Rh6TlSb4 in P-6m2 | r²SCAN | ΔH_f -0.36 eV per atom